Computed values

Formula  Space group  System  Method  Remark  Result
(101)-oriented alpha-cristobalite SiO2 with a silanol number of 4.9 OH/nm2 (all single silanols)  -  reaction O-SiH3* + NH2 → O-SiH2* + NH3 (hydrogen abstraction by a radical; following O-H* + SiH3(NiPr2) → O-SiH3* + HNiPr2; the grafted Si is bonded to one O of the surface), periodic cell with a 1.63 nm² cross section  r2SCAN+rVV10  -  slab HOMO energy vs. vacuum after reaction (any gas-phase product removed) -5.58 eV; lowest unoccupied orbital energy of the slab on the vacuum scale after the step, once any gaseous product has left -3.04 eV; shift in the cell's dipole toward the vacuum after the step and purge of any gaseous product, referenced to the pre-step surface -0.02 e Å
one I atom filling a single Zr vacancy 4.3 Å beneath the Si-terminated (021) facet of ZrSi2  -  axes c < a < b, I relaxes off the site  r2SCAN+rVV10 on rescaled rev-vdW-DF2 geometries  the same calculation in rev-vdW-DF2 missed its lab check on pure metals; reference state: a host atom moved far off its site  segregation energy ΔE_seg referenced to a like site 4.6 Å beneath the surface (negative values favour this site) 0.81 eV
a-InGaO (In:Ga = 3:1)  -  O atom (bonded to 3 In and 1 Ga; 2.76 Å from the defect) at an O vacancy (charge 0; the missing O was bonded to 3 In and 1 Ga; nearest metals Ga at 1.6 Å, In at 1.9 Å, In at 2.4 Å, In at 2.5 Å and In at 3.7 Å)  r2SCAN  such values missed their lab check; a learned potential made the glass; the sign means little, as η is near 1  nuclear quadrupole coupling constant C_Q of ¹⁷O 2.68 MHz; quadrupolar asymmetry parameter ηQ 0.96
amorphous InGaZnO4 (cooled at 270 K/ps)  -  In atom (bonded to 6 O; 3.53 Å from the defect) at an O vacancy holding two H (charge 0; as two H on metals; the missing O was bonded to 2 In, 1 Ga and 1 Zn; nearest metals Ga at 1.8 Å, In at 2.2 Å, In at 2.3 Å, Zn at 2.3 Å and In at 3.6 Å)  r2SCAN  such values missed their lab check, which had only other elements; a learned potential made the glass  quadrupole coupling constant C_Q of ¹¹⁵In -222 MHz; quadrupolar asymmetry parameter ηQ 0.60
Au(111) with 3.4 Cl per nm² on its terrace  -  etch step *AuCl2 + *Cl → AuCl3(g) (the Au is an adatom, and takes Cl from the terrace), 1.16 nm² cell  r2SCAN+rVV10  not checked against measurements; the saddle may be that of another motion  forward activation energy, relative to the initial state (IS) 1.09 eV; Ea,rev (from the adsorbed products) 0.03 eV; max_(i<j) (Ej − Ei) along the reaction path, including desorption 3.94 eV
IrSi  #62  V_Si–C complex  RPBE on rescaled r2SCAN geometries  not checked against measurements  log₁₀ cv for 50% C trapping at 100 °C (cv in vacancies per host atom) -23.6; log₁₀ cv for 50% C trapping at 400 °C (cv in vacancies per host atom) -13.4; log₁₀ cv for 50% C trapping at 800 °C (cv in vacancies per host atom) -8.7
amorphous Al2O3 with 7.2 OH/nm²  -  reaction [C2H5O]* + Mo(cht)(CO)3 → [C2H5O]Mo(cht)(CO)2* + CO (Mo(cht)(CO)3 = tricarbonyl(cycloheptatriene)molybdenum) at a full inhibitor layer of ethanol (bound by EtOH + OH* → C2H5O* + H2O; 5.4 per nm²), lateral cell area: 1.11 nm²  rev-vdW-DF2//r2SCAN+rVV10  not checked against measurements; one patch of a glass that a learned potential made; the separated products may be too high; the slab has a lower form  overall reaction energy, separated reactants to separated products 1.69 eV
thermal ALD of Ni2Si on Ni-terminated δ-Ni2Si(100) (axes b < a < c) from Ni(tmeda)Cl2, then Si3H8  -  doses: 10 Pa for 2 s then 100 Pa for 10 s, with 5 s purges, tmeda: tetramethylethylenediamine  a mean-field microkinetic model on RPBE//rev-vdW-DF2 (worse than guessing on published processes)  this model missed its lab check; growth from the precursor alone may be false; the model has no sink for the precursor's carbon, so any that stays limits growth; some by-products' volatility is assumed; the precursor may be bound too weakly, as this method favours another spin; saturation is unsure, as dense layers rebuild the surface; self-limited growth, off the film's composition; the amount may depend on the film's assumed reach  net GPC (Ni, 400 °C) 20 atoms/nm²; net GPC (Si, 400 °C) 41 atoms/nm²